First-principles data

formula; system; functional; remark; result
wurtzite-type AlN with zinc substituted on 25% and zirconium on 25% of the cation sites; stress-free, one quasi-random Al24Zn12Zr12N48 cell; r2SCAN+rVV10; -; "static dielectric constant perpendicular to c at fixed strain 11.14; static k value along c at fixed strain 18.14"
wurtzite GaN with substitutional Zn (2.08% of cations) and substitutional O (2.08% of anions); stress-free, one quasi-random Ga47ZnN47O cell; DFT-HSE06; not checked against measurements; "static dielectric constant perpendicular to c at fixed strain 9.30; static k value along c at fixed strain 10.32"
wurtzite Al0.67Sc0.33N containing 16.7 at.% gallium relative to total cations; stress-free, one quasi-random Al24Sc16Ga8N48 cell; DFT-HSE06; -; "static dielectric constant perpendicular to c at fixed strain 9.50; static k value along c at fixed strain 12.80"
wurtzite GaN containing 33.3 at.% gadolinium relative to total cations; (0001) film at -3% biaxial strain, one quasi-random Ga32Gd16N48 cell; DFT-PBEsol; not checked against measurements; "static dielectric constant perpendicular to c at fixed strain 12.73; static k value along c at fixed strain 14.31"
wurtzite-type AlN with calcium substituted on 25% and zirconium on 25% of the cation sites; stress-free, one quasi-random Al24Ca12Zr12N48 cell; DFT-PBEsol; -; "static dielectric constant perpendicular to c at fixed strain 11.90; static k value along c at fixed strain 17.48"
hafnium-doped wurtzite AlN (6.25% of the cation sites) with 2.08% compensating cation vacancies; stress-free, one quasi-random Al44Hf3N48 cell; DFT (LDA); -; "static dielectric constant perpendicular to c at fixed strain 8.60; static k value along c at fixed strain 10.49"
wurtzite GaN with Mg on 8.33% of the cation sites and Zr on 8.33% of the cation sites; (0001) film at +2% biaxial strain, one quasi-random Ga40Mg4Zr4N48 cell; r2SCAN+rVV10; not checked against measurements; "static dielectric constant perpendicular to c at fixed strain 10.75; static k value along c at fixed strain 12.95"
wurtzite AlN with Dy on 4.17% of the cation sites; stress-free, one quasi-random Al46Dy2N48 cell; DFT-r2SCAN; -; "static dielectric constant perpendicular to c at fixed strain 8.13; static k value along c at fixed strain 9.63"
wurtzite AlN containing 41.7 at.% scandium relative to total cations; (0001) film at -1% biaxial strain, one quasi-random Al28Sc20N48 cell; DFT-r2SCAN; not checked against measurements; "static dielectric constant perpendicular to c at fixed strain 9.71; static k value along c at fixed strain 12.95"
wurtzite GaN containing 16.7 at.% boron relative to total cations; (0001) film at +3% biaxial strain, one quasi-random Ga40B8N48 cell; DFT-PBEsol; not checked against measurements; "static dielectric constant perpendicular to c at fixed strain 11.61; static k value along c at fixed strain 11.72"
wurtzite Al0.67Sc0.33N containing 8.33 at.% gallium relative to total cations; (0001) film at +3% biaxial strain, one quasi-random Al28Sc16Ga4N48 cell; r2SCAN+rVV10; not checked against measurements; "static dielectric constant perpendicular to c at fixed strain 10.10; static k value along c at fixed strain 16.50"
wurtzite ZnO with Na on 4.17% of the cation sites and B on 4.17% of the cation sites; stress-free, one quasi-random Zn44Na2B2O48 cell; r2SCAN+rVV10; not checked against measurements; "static dielectric constant perpendicular to c at fixed strain 9.01; static k value along c at fixed strain 9.49"
wurtzite GaN with substitutional Zn (8.33% of cations) and substitutional O (8.33% of anions); stress-free, one quasi-random Ga44Zn4N44O4 cell; DFT-HSE06; not checked against measurements; "static dielectric constant perpendicular to c at fixed strain 9.36; static k value along c at fixed strain 10.42"
Li-substituted wurtzite Zn0.67Mg0.33O, 4.17% on cation sites, with 2.08% of O sites vacant to compensate; stress-free, one quasi-random Zn30Mg16Li2O47 cell; DFT-HSE06; not checked against measurements; "static dielectric constant perpendicular to c at fixed strain 6.87; static k value along c at fixed strain 8.08"
wurtzite GaN with Zn on 8.33% of the cation sites and Ta on 4.17% of the cation sites; stress-free, one quasi-random Ga42Zn4Ta2N48 cell; DFT-HSE06; not checked against measurements; "static dielectric constant perpendicular to c at fixed strain 9.77; static k value along c at fixed strain 10.91"
wurtzite Al0.75Sc0.25N with substitutional Si (2.08% of cations) and substitutional C (2.08% of anions); stress-free, one quasi-random Al35Sc12SiCN47 cell; r2SCAN+rVV10; -; "static dielectric constant perpendicular to c at fixed strain 9.15; static k value along c at fixed strain 12.24"
wurtzite ZnO containing 66.7 at.% magnesium relative to total cations; stress-free, one quasi-random Mg32Zn16O48 cell; DFT-PBEsol; not checked against measurements; "static dielectric constant perpendicular to c at fixed strain 6.68; static k value along c at fixed strain 7.95"
wurtzite-type GaN with strontium substituted on 4.17% and zirconium on 4.17% of the cation sites; stress-free, one quasi-random Ga44Sr2Zr2N48 cell; DFT-r2SCAN; not checked against measurements; "static dielectric constant perpendicular to c at fixed strain 10.27; static k value along c at fixed strain 11.82"
wurtzite ZnO containing 33.3 at.% magnesium relative to total cations; stress-free, one quasi-random Zn32Mg16O48 cell; r2SCAN+rVV10; not checked against measurements; "static dielectric constant perpendicular to c at fixed strain 7.26; static k value along c at fixed strain 8.22"
wurtzite-type GaN with calcium substituted on 8.33% and titanium on 8.33% of the cation sites; (0001) film at -2% biaxial strain, one quasi-random Ga40Ca4Ti4N48 cell; DFT-r2SCAN; not checked against measurements; "static dielectric constant perpendicular to c at fixed strain 10.27; static k value along c at fixed strain 12.99"
wurtzite GaN with In on 8.33% of the cation sites; (0001) film at +3% biaxial strain, one quasi-random Ga44In4N48 cell; DFT-r2SCAN; not checked against measurements; "static dielectric constant perpendicular to c at fixed strain 11.02; static k value along c at fixed strain 11.36"
wurtzite GaN with In on 16.7% of the cation sites; (0001) film at -2% biaxial strain, one quasi-random Ga40In8N48 cell; DFT-r2SCAN; not checked against measurements; "static dielectric constant perpendicular to c at fixed strain 9.63; static k value along c at fixed strain 11.03"
wurtzite-type AlN with magnesium substituted on 33.3% and tantalum on 16.7% of the cation sites; stress-free, one quasi-random Al24Mg16Ta8N48 cell; r2SCAN+rVV10; -; "static dielectric constant perpendicular to c at fixed strain 9.18; static k value along c at fixed strain 13.02"
wurtzite-type GaN with magnesium substituted on 6.25% and molybdenum on 2.08% of the cation sites; stress-free, one quasi-random Ga44Mg3MoN48 cell; r2SCAN+rVV10; not checked against measurements; "static dielectric constant perpendicular to c at fixed strain 10.13; static k value along c at fixed strain 11.51"
wurtzite Al0.67Sc0.33N containing 16.7 at.% boron relative to total cations; (0001) film at +2% biaxial strain, one quasi-random Al24Sc16B8N48 cell; DFT-r2SCAN; not checked against measurements; "static dielectric constant perpendicular to c at fixed strain 11.30; static k value along c at fixed strain 17.97"
wurtzite-type Al0.75Sc0.25N containing O at 6.25% of anion sites and charge-balancing cation vacancies at 2.08% of cation sites; (0001) film at +3% biaxial strain, one quasi-random Al35Sc12N45O3 cell; DFT-PBEsol; not checked against measurements; "static dielectric constant perpendicular to c at fixed strain 9.89; static k value along c at fixed strain 14.35"
wurtzite GaN with substitutional Be (2.08% of cations) and substitutional O (2.08% of anions); stress-free, one quasi-random Ga47BeN47O cell; DFT-HSE06; not checked against measurements; "static dielectric constant perpendicular to c at fixed strain 9.33; static k value along c at fixed strain 10.26"
wurtzite-type GaN with calcium substituted on 16.7% and silicon on 16.7% of the cation sites; (0001) film at -2% biaxial strain, one quasi-random Ga32Ca8Si8N48 cell; DFT (LDA); not checked against measurements; "static dielectric constant perpendicular to c at fixed strain 10.36; static k value along c at fixed strain 11.90"
w-ZnS; stress-free; DFT-HSE06; not checked against measurements; "static dielectric constant perpendicular to c at fixed strain 8.09; static k value along c at fixed strain 8.61; ε_∞ perpendicular to c 5.07; electronic dielectric constant along [0001] 5.16"
wurtzite GaN containing 8.33 at.% scandium relative to total cations; (0001) film at -1% biaxial strain, one quasi-random Ga44Sc4N48 cell; DFT-r2SCAN; not checked against measurements; "static dielectric constant perpendicular to c at fixed strain 9.65; static k value along c at fixed strain 10.98"
wurtzite-type Zn0.67Mg0.33O containing 8.33 at.% substitutional selenium on an anion basis; stress-free, one quasi-random Zn32Mg16O44Se4 cell; DFT-HSE06; not checked against measurements; "static dielectric constant perpendicular to c at fixed strain 7.71; static k value along c at fixed strain 8.97"
wurtzite-type GaN with calcium substituted on 8.33% and silicon on 8.33% of the cation sites; (0001) film at -2% biaxial strain, one quasi-random Ga40Ca4Si4N48 cell; DFT-PBEsol; not checked against measurements; "static dielectric constant perpendicular to c at fixed strain 10.12; static k value along c at fixed strain 11.55"